Calculated properties

When the (010) surface of ZrHfO4 (Pmmn) (7.1 Å film) is calculated with GGA-PBE, the electron affinity is 2.29 eV.
We ran PBEsol0 on the (001) face of ordered Hf<sub>0.5</sub>Ti<sub>0.5</sub>O<sub>2</sub> (P2/c) (5.1 Å film) and found that its electron affinity is 3.09 eV.
When the (001) face of ordered Ge<sub>0.5</sub>Si<sub>0.5</sub>O<sub>2</sub> (P2<sub>1</sub>) (21.1 Å film) is calculated with HSE06@PBE, the electron affinity is 4.91 eV.
We ran HSE06@PBE on a freestanding sheet of Br1 I1 Pb1 (P3m1) (2 layers) (remark: doubtful) and found that its electron affinity is 4.08 eV.
When the (100) surface of ZrO2 (P42/nmc) (9.0 Å film) is calculated with HSE06@PBE, the electron affinity is 1.37 eV. Experimentally, ZrO2 (phase not stated) has an electron affinity of 2.5 eV.
When a freestanding sheet of Ga1 In5 Se5 Te1 is calculated with GGA-PBEsol (remark: doubtful), the electron affinity is 4.21 eV.
When a freestanding sheet of ordered Hf<sub>0.8</sub>Ti<sub>0.2</sub>S<sub>2</sub> (C2/m) (1 layer) is calculated with LDA, the electron affinity is 5.84 eV.
We ran rev-vdW-DF2 on a sheet of PbC2O4 (P-1) (2 layers) and found that its electron affinity is 3.04 eV.
When a (010) film of Si2N2O (about 8 Å thick) is calculated with GGA-PBEsol, the electron affinity is 3.57 eV.
We ran HSE on the (010) face of Mg2 S3 Sn1 (Immm) (5.5 Å film) and found that its electron affinity is 2.47 eV.
We ran HSEsol on a freestanding sheet of Bi1 S3 Sb3 Se1 Te2 (remark: doubtful) and found that its electron affinity is 4.75 eV.
When the (11-20) face of Be1 O2 Zn1 (P3m1) (5.9 Å film) is calculated with rSCAN, the electron affinity is 3.44 eV.
We ran LDA on a freestanding sheet of O1 Sn1 (Pmn2<sub>1</sub>) (4 layers) and found that its electron affinity is 3.73 eV. In experiments on O1 Sn1 (P4/nmm), the electron affinity is 3.8 eV (printed film about 4 nm thick, UPS).
When the (110) face of zinc-blende AlP (F-43m) (7.7 Å film) is calculated with GGA-PBE, the electron affinity is 4.32 eV.
When the (110) face of In1 P1 (4.2 Å film) is calculated with LDA, the electron affinity is 3.77 eV. In experiments on the (110) surface of In1 P1 (F-43m), the electron affinity is 4.38 eV (single crystal, (110) face, photoelectric threshold minus gap).
We ran r²SCAN on the (001) face of Na1 O2 Sb1 (C2/c) (10.9 Å film) and found that its electron affinity is 2.90 eV.
When a freestanding sheet of 2H-SnS<sub>2</sub> (5 layers) is calculated with LDA, the electron affinity is 5.40 eV. Measurements on SnS2 (P-3m1) find an electron affinity of 4.16 eV (single crystal, 300 K, slight surface contamination, possible band bending, XPS and IPES).
We ran GGA-PBEsol on the (100) face of güggenite (MgCu<sub>2</sub>O<sub>3</sub>) (8.0 Å film) and found that its electron affinity is 4.38 eV.
We ran GGA-PBEsol on the (11-20) face of ordered Sc<sub>0.5</sub>In<sub>0.5</sub>N (P3m1) (3.5 Å film) and found that its electron affinity is 2.98 eV.
We ran r²SCAN on the (11-20) face of In1 N3 Sc1 Y1 (P3m1) (10.0 Å film) and found that its electron affinity is 2.49 eV.
When the (010) face of As1 Ga3 P2 (Imm2) (11.8 Å film) is calculated with GGA-PBE, the electron affinity is 4.12 eV.
When the (11-20) face of As2 O6 Sr1 (P-31m) (4.9 Å film) is calculated with GGA-PBE, the electron affinity is 3.54 eV.
We ran PBE+D3 on a freestanding sheet of As2 Se3 (P2<sub>1</sub>/c) (1 layer) and found that its electron affinity is 3.58 eV.
We ran LDA on the (010) surface of MgZnO2 (C2/m) (7.6 Å film) and found that its electron affinity is 4.50 eV.
We ran r2SCAN+D3(BJ) on the (0001) face of α-quartz GeO<sub>2</sub> (7.6 Å film) and found that its electron affinity is 5.41 eV.
When a freestanding sheet of ordered In<sub>0.5</sub>Ga<sub>0.5</sub>S (R3m) (3 layers) is calculated with r2SCAN+D3(BJ) (remark: doubtful), the electron affinity is 5.03 eV.
We ran rev-vdW-DF2 on the (100) face of baddeleyite-type TiO<sub>2</sub> (14.1 Å film) and found that its electron affinity is 5.58 eV. Experiment gives TiO2 (phase not stated) an electron affinity of 4.1 eV (from conduction band minimum versus vacuum).
When the (10-10) face of wurtzite BN (8.9 Å film) is calculated with revTPSS, the electron affinity is 2.48 eV. When BN (cubic, F-43m) is measured, the electron affinity is -0.3 eV.
When the (110) surface of Si2CGe (Pmc21) (15.1 Å film) is calculated with PBE+D3, the electron affinity is 4.22 eV.
We ran PBE+D4 on the (110) face of B2 KCl (8.1 Å film) and found that its electron affinity is 1.27 eV. Measurements on KCl (Fm-3m) find an electron affinity of 0.413 eV.
We ran GGA-PBEsol on a freestanding sheet of S2 Sc2 Se1 and found that its electron affinity is 5.12 eV.
We ran r²SCAN on the (100) face of O5 Ti1 W1 (Pmn2<sub>1</sub>) (5.7 Å film) and found that its electron affinity is 5.27 eV.